Simulation summary

We ran WC on SnGe4C (I-4m2) (at 3 GPa) and found that its average volume per atom is 20 Å³/atom.